Computed values

Within r2SCAN+rVV10, a free-standing rock-salt (Fm-3m) MgO(100) slab with 8 cation layers (2×2 cell, with 1 × (O replaced by 2 F) on each face per 35 Å² cell) (remark: not checked against measurements) is found to have a surface stress component parallel to the 5.92 Å lattice vector (positive = tensile) of 1.33 N/m, a diagonal component of the surface stress tensor perpendicular to the 5.92 Å lattice vector (tension taken as positive) of 4.72 N/m and an absolute shear surface stress along the 5.92 Å lattice vector of 0.00 N/m.